Calculated properties

RbMgTlF4 [I4mm], on the lattice of KMgTlF4 | PBEsol | wavenumber of the lowest-lying optical phonon at the Brillouin zone centre (negative if imaginary): 58.08 cm^-1 | direction-averaged optical dielectric constant: 2.858 | polarization-averaged long-wavelength refractive index: 1.691 | optical birefringence (extraordinary minus ordinary): -0.054